DFT results

| Formula | Symmetry | System | Functional | Remark | Result |
|---|---|---|---|---|---|
| NaCl-type InP | - | scandium-on-indium substitution, sublattice concentration 1/16 | SCAN+rVV10 | doubtful: it includes the strain energy of another functional's geometry | substitution energy E_sub -2.60 eV |
| tetragonal Sr2SbBr(110) surface | No. 141 | film 9.2 angstroms in thickness | HSE | - | calculated minimum direct band gap 1.475 eV |
| ThAsS | P4/nmm | (101) surface, 3.6 Å film | SG4 | - | electronic density of states near the Fermi level (within about 0.2 eV) 0.899 states/eV per atom |
| rhombohedral Hf2PSe2 | No. 166 | free-standing 2D crystal, 3 layers thick | LDA | - | cleavage energy 0.31 J/m2 |